Computed values

Compound, Case, Method, Remark, "N 1s BE (vs. E_vac of the adsorbate-free surface, one-point calibration to experiment) [eV]", N 1s CLS relative to the substrate component [eV], N 1s initial-state shift vs. the substrate line [eV], Final-state term of ΔE_B(N 1s) relative to the substrate peak [eV]
β-Si3N4 (0001) covered by 6.0 F and 6.0 NH per square nanometre, "N atom (in C6H18N3Zr; bonded to 2 C and Zr; one of 3 alike) of reacted Zr(NMe2)4 (split into C6H18FN3Zr (with F from the slab, with no bond to the surface) and C2H6N (on Si)), coverage 0.67 × 10¹⁴ cm⁻²", r²SCAN ΔSCF on r²SCAN+rVV10 geometries, "its lab check passed, but had no case like this; other products may be lower", 403.27, 0.56, 0.32, 0.24